Simulation summary

Within HSE06, the (010) facet of barium strontium oxide BaSr$_{5}$O$_{6}$ (C2/m) (5.5 Å thin film) is found to have a surface energy of 1.49 J/m².
A vanadium substitutional on Pb (site 2 of 2) in platinum nickel lead oxide PtNiPb$_{2}$O$_{6}$ (R3) (site fraction 1/6) was studied in r²SCAN (remark: not the ground state), where its lattice constant a equals 5.518 Å, its lattice constant c equals 13.69 Å, its mean distance from the doped site to its 6 nearest neighbours equals 1.945 Å and its change in volume per atom equals -3.314 %.
Within HSE12, Ba$_{2}$GeNAs(010) (P2$_{1}$/m) (4.2 Å thin film) is found to have a computed smallest direct gap of 1.405 eV.
Within r²SCAN, a Pb substitutional on Nb (PbNb) in niobium sulfide NbS (P$\bar{3}$m1) (site fraction 1/18) is found to have a substitution energy of 3.21 eV.
Within r²SCAN, the (010) surface of Zr2TiN (Immm) (4.1 Å film) is found to have a surface energy of 1.86 J/m².
A neutral La vacancy (VLa) (site 2 of 5) in La$_{14}$AlSn intermetallic (P4/mmm) (32-atom supercell) was studied in r²SCAN, where its density of states within about 0.4 eV of the Fermi level equals 1.343 states/eV per atom.
Within r²SCAN, La$_{3}$Pt$_{3}$Ni intermetallic (Imm2) is found to have a lattice constant a of 4.074 Å, a lattice constant b of 4.332 Å, a lattice constant c of 18.69 Å, a density of 10.68 g/cm³, a mean distance to the nearest neighbour of 2.757 Å and a shortest distance between two atoms of 2.427 Å.
Within HSE06, Cr$_{3}$PtAu$_{4}$ intermetallic (Cmmm) (remark: not the ground state) is found to have a formation energy of -0.11 eV per atom.
The (010) facet of hafnium nickel germanide HfNiGe (Pnma) (9.6 Å thin film) was studied in PBEsol, where its density of states within about 0.2 eV of the Fermi level equals 0.717 states/eV per atom.
Within HSE06, CdZn$_{3}$Se$_{2}$Te$_{2}$(010) (Cm) (4.2 Å thin film) is found to have a mean distance to the nearest neighbour of 2.463 Å, a distance between the film's outermost nuclei of 3.170 Å and a shortest distance between two atoms of 2.384 Å.
Zr4FeCu3 (P4/mmm) was studied in r²SCAN (remark: doubtful), where its elastic constant C44 equals 36.59 GPa, its Poisson's ratio (Hill average) equals 0.361, its longitudinal speed of sound in a polycrystal equals 4.842 km/s, its transverse speed of sound in a polycrystal equals 2.257 km/s and its elastic Debye temperature equals 293.4 K.
ZrW$_{4}$Mo$_{5}$ intermetallic (P4/mmm) was studied in EAM (force field), where its elastic constant C44 equals 120.7 GPa, its Poisson's ratio (Hill average) equals 0.297, its longitudinal speed of sound in a polycrystal equals 5.300 km/s, its transverse speed of sound in a polycrystal equals 2.850 km/s and its elastic Debye temperature equals 372.1 K.
ordered YGa$_{1.5}$Al$_{1.5}$ (R$\bar{3}$m) was studied in PBEsol, where its formation energy equals -0.51 eV per atom.
Within r²SCAN, a sheet of VSe2H is found to have an electron affinity of 4.37 eV.
Y$_{3}$ZnGa$_{2}$ intermetallic (P$\bar{3}$m1) was studied in PET-MAD-S 1.6 (machine-learned potential), where its volume equals 22.7 Å³ per atom.
Within r²SCAN, hexagonal MgB$_{2}$(10$\bar{1}$1) (10.6 Å thin film) is found to have a density of states within about 0.2 eV of the Fermi level of 0.226 states/eV per atom.